First-principles data

We ran PET-OMAD-S (machine-learned potential) on trigonal CaBa₂S₃ (space group P3̄m1, trigonal) and found that its cell volume per atom is 29 A^3/atom.